Computed values

With PBEsol, we obtain for CoZn₃ in P4₂/mnm a near-Fermi-level density of states (DOS, window half-width ≈ 0.4 eV) of 0.399 states/eV per atom, a spin polarization ratio near the Fermi energy of 3.23 % and a largest on-site spin moment of 0.126 μ_B.
Calculations on Pt8GeSi7 in Cm with PBE yield a near-Fermi-level density of states (DOS, window half-width ≈ 0.4 eV) of 0.263 states/eV per atom.
Calculations on Hg₃Mn in P4/mmm with LAK yield a near-Fermi-level density of states (DOS, window half-width ≈ 0.4 eV) of 0.399 states/eV per atom and a largest on-site spin moment of 4.351 μ_B.
Calculations on Fe₇NiPt₈ in Cmmm with PBEsol yield a near-Fermi-level density of states (DOS, window half-width ≈ 0.4 eV) of 0.876 states/eV per atom, a spin polarization ratio near the Fermi energy of -32.98 % and a largest on-site spin moment of 2.901 μ_B.